Crystal, Space group, System, Functional, Remark, Result
Al3Sc, Pm-3m, "lanthanum diffusion by exchange with a vacancy, substitutional on the Al site, paired with an Al vacancy, chemical potentials limited by the elemental phases or spontaneous vacancy formation, competing compounds neglected", RPBE on r²SCAN geometries, the same calculation in r2SCAN missed its lab check; diffusion in real samples may be far faster, activation energy of diffusion with equilibrium vacancies (Al-rich) 2.03 eV; activation energy of diffusion with equilibrium vacancies (Sc-rich) 1.44 eV
low-density amorphous structure of InGaZnO4 at 5.53 grams per cubic centimetre, -, "O atom (bonded to 2 In and 1 Zn; 3.54 Å from the defect) at interstitial H (charge +1; as a hydroxyl; nearest metals In at 2.6 Å, In at 2.6 Å, Ga at 2.8 Å, Zn at 3.1 Å and In at 3.1 Å)", r2SCAN, such values missed their lab check; a learned potential made the glass; includes a lasting rearrangement of the glass, quadrupole coupling C_Q of ¹⁷O 5.44 MHz; field-gradient asymmetry η 0.21
"the aqueous conversion of [Fe(C4H5NO4)(H2O)3]⁺ (octahedral, sextet, ligand bound by 1 amine N and 2 carboxyl O) to [Fe(C4H6NO4)(OH)(H2O)4]⁺ (octahedral, sextet, ligand bound by 1 carboxyl O, protonated at amine N)", -, "balanced by liquid water; ligand, in any protonation state: L-aspartate", PBE0-D3(BJ)/SMD//B3LYP-D4 with no outer waters, not checked against measurements, standard Gibbs energy change at 25 °C 16.7 kJ/mol
the aqueous reaction H3PO4 + Si(OH)3(OP(O)(OH)2) → P(O)(OH)2(OP(O)(OH)2) + Si(OH)4, -, "undissociated molecules at 1 mol/L in pure water, no explicit solvent", LC-ωPBE-D3(BJ)/SMD//B3LYP-D4, checked against only a few measurements, Gibbs energy of reaction at 25 °C 20.3 kJ/mol
"θ-TaN(0001), with a full layer of NH in the places of the next N", -, "Hf atom (in Cl3Hf; bonded to 3 Cl, and to 3 N of the surface) of the adsorbed product of the step N-H* + HfCl4 → N-HfCl3* + HCl, adsorption density 1.12 nm⁻²", PBEsol ΔSCF on r²SCAN+rVV10 geometries, "not checked against measurements; an idealized termination; the slab is probably too thin, so it may be 0.4 eV off; the product may have lower forms; less sure for a transition metal in a compound", "core-level Hf 4f7/2 binding-energy shift (relative to Hf bonded to 4 Cl in gaseous HfCl4, after adding the adsorbate-free surface's work function) -5.67 eV"
Al(C2H5)3Cl(ads) → Al(C2H5)3(ads) + Cl(ads) on CoAl(110) with mixed Al/Co termination, -, -, optB88-vdW//rev-vdW-DF2, the same calculation in rev-vdW-DF2 missed its lab check, activation barrier from the adsorbed reactant 0.10 eV
"initially bare Si(100), with buckled dimers (p(2×2)), then modified (added HCl: 5.1 per nm²)", -, "recoil ejection of Cl from the surface, kick along the outward normal to the Cl atom, which has 1 Cl-Si bond to the surface and is outermost, 1.18 nm² cell at 0 K", r2SCAN, Bader's method divides the host's own bonds unreliably, mean Bader charge of the Si bonded to it (before the kick) 1.36 e
amorphous HfO2 with 6.7 OH per nm², -, "benzotriazole adsorbed, 1.19 nm² cell", optB88-vdW//r²SCAN+rVV10, not checked against measurements; one patch of a glass that a learned potential made, molecular adsorption energy (negative if bound) -1.62 eV
gas-phase reaction La(iPrCp)3 + NH3 → La(iPrCp)2(NH2) + iPrCpH, -, -, PBE0-D3(BJ), not checked against measurements, reaction enthalpy at 298 K 128.5 kJ/mol; reaction entropy at 298 K and 1 bar 74 J/(mol K)
reactant complex of the gas-phase oxidative addition Rh(acac) + H2O → RhH(acac)(OH), -, triplet; acac: acetylacetonate, ωB97X-D3(BJ), -, total Hirshfeld charge on the first reactant's atoms -0.12 e; net spin population on the first reactant's atoms 1.98
"CF2 on H-terminated Si0.5Ge0.5(100)-(2×1), with one H per dimer atom", -, "molecular adsorption, coverage 0.82 nm⁻²", rev-vdW-DF2//r²SCAN+rVV10, "not checked against measurements; one random arrangement of the alloy; at best metastable, as a reacted form is lower in r2SCAN+rVV10", adsorption energy (negative if bound) -0.17 eV
sodium–rhenium neutral-atom pair in isolation, -, "state: lowest found, energy reference: free atoms", scalar-relativistic LDA, "not checked against measurements; lacks spin-orbit coupling, which matters here", interaction energy (2.6 Å apart) -0.696 eV